Simulation summary

* francium titanium chloride (Fr$_{2}$TiCl$_{6}$) [Fm-3m]: DFT (r2SCAN) computed band gap 2.60 eV
* Cu3Al [Immm], on the lattice of Au3Al: r2SCAN+rVV10 D(E) averaged from about 0.2 eV below to about 0.2 eV above E$_{F}$ 0.334 states/eV per atom, mean Fermi velocity ⟨v$_{F}$⟩ 9.029 10⁵ m/s
* tantalum tungsten molybdenum arsenide (TaW$_{2}$MoAs$_{4}$) [Pmm2]: vdW-DF2 D(E) averaged from about 0.2 eV below to about 0.2 eV above E$_{F}$ 0.644 states/eV per atom
* gallium nitride (GaN): HISS computed band gap 4.05 eV; vs measured: band gap = 3.5 eV (hexagonal, 0 K)
* cobalt platinum nitride (Co$_{3}$PtN) [Pm-3m], +1% equibiaxial strain in (001): hybrid DFT (HSE06) D(E) averaged from about 0.2 eV below to about 0.2 eV above E$_{F}$ 0.197 states/eV per atom, spin polarisation of the electronic states near the Fermi level -54.21 %, largest atomic spin magnetic moment 2.087 μB, total energy per atom referenced to zero strain 0.694 meV atom⁻¹, average in-plane stress (σ$_{xx}$ + σ$_{yy}$)/2 (tensile > 0) 1.712 GPa
* Hf$_{4}$BN [Cmmm]: DFT (r2SCAN) computed band gap 0.00 eV
* HfZr2S2Se4 [P3m1], at 6 GPa: rVV10 average volume per atom 22.2 A^3/atom
* Ag$_{3}$NbSe$_{2}$Te$_{2}$ [Cmm2]: DFT (r2SCAN) lattice constant a 8.676 angstrom, lattice parameter b 9.181 angstrom, unit cell dimension c 6.302 angstrom, mass per unit volume 5.489 g/cm^3, average distance from each atom to its closest neighbor 2.591 angstrom
* Ti3MoCuNi [I4/mmm]: DFT (LDA) (remark: doubtful: it includes the strain energy of another functional's geometry) ΔH$_{f}$ -0.19 eV atom⁻¹
* intermetallic Co$_{4}$Ir$_{2}$Ni$_{3}$ [C2/m]: DFT-PBEsol D(E) averaged from about 0.4 eV below to about 0.4 eV above E$_{F}$ 1.509 states/eV per atom, spin polarisation of the electronic states near the Fermi level -17.04 %, VRH shear modulus G 127.3 GPa, modulus of elasticity (Hill average) 316.1 GPa, maximum zone-centre phonon frequency ω$_{max}$ of the modelled cell 273.3 cm⁻¹, largest atomic spin magnetic moment 1.250 μB
* barium hafnium selenide (BaHfSe$_{3}$) [R-3c]: DFT (r2SCAN) (remark: doubtful) CBM effective mass 0.32 m₀
* Ga2Se2Te [I41md]: HSEsol computed band gap 2.52 eV
* intermetallic TaW$_{3}$Mo$_{3}$Al [R3]: SCAN D(E) averaged from about 0.2 eV below to about 0.2 eV above E$_{F}$ 0.752 states/eV per atom
* vanadium selenide (VSe$_{2}$) [R3m]: r2SCAN+D3(BJ) largest atomic spin magnetic moment 1.103 μB
* intermetallic Rh$_{2}$CoAl$_{3}$ [P-3m1]: DFT-PBEsol electron-phonon resistivity at 300 K 4.5 μΩ·cm
* Ag2In2SeSTe2 [C2]: DFT (r2SCAN) CBM effective mass 0.08 m₀